Calculated properties

compound  symmetry  theory  net spin moment [Bohr magnetons per atom]
IrNi3Th2Ge4  P4mm  r2SCAN meta-GGA  0.00
FeScO4H2  Fdd2  r2SCAN meta-GGA  0.00
GeIrTe  P2_1/c  DFT (PBE)  0.00
N2S5Cl8O4  P1  r2SCAN+D3  0.00